Formula & Symmetry & Case & Functional & Remark & V/N [Å³ per atom] \\
\hline
zirconium aluminum oxide Zr$_3$AlO & Cmcm, #63 & - & PBEsol & - & 16.8 \\
Al$_4$N$_2$AsSb & Pmm2, #25 & (100) plane strained biaxially by +1% & PET-OMAD-S (machine-learned potential) & doubtful: it relaxed to a cell whose proportions differ from the given one's by over 8% & 16.8 \\
SbTeO & I4/mmm, #139 & - & PBEsol & - & 21.7 \\
chromium titanium hafnium nitride CrTi$_2$HfN$_4$ & Cmmm, #65 & [010] axis strained uniaxially by -0.5% & PET-OMat-S (machine-learned potential) & - & 9.9 \\
lead iridium oxide Pb$_2$IrO$_4$ & P4/mmm, #123 & - & r2SCAN & doubtful: a missing or small moment may come from starting with too little spin, or none & 16.4 \\
Pb3SnMgTe5 & R3m & -2% uniaxial strain along [11-20] & PBEsol & - & 31.3 \\
Sb$_2$STe$_2$ & P2/m, #10 & [010] axis strained uniaxially by +2% & r²SCAN+D3(BJ) & - & 30.2 \\
magnesium cadmium selenide MgCdSe$_2$ & Amm2, #38 & - & r2SCAN & - & 28.8 \\
Au2ScAsSe4 & I-4 & - & PBEsol & - & 26.3 \\
zirconium gallium boride Zr$_2$GaB & R-3m, #166 & (11-20) plane strained biaxially by +1% & SevenNet-l3i5 (machine-learned potential) & - & 18.1 \\
yttrium copper sulfide Y$_2$Cu$_2$S & P-6m2, #187 & - & PBEsol & - & 19.8 \\
magnesium mercury sulfide MgHg$_2$S$_3$ & Cm, #8 & Imm2-ordered & LDA & - & 23.9 \\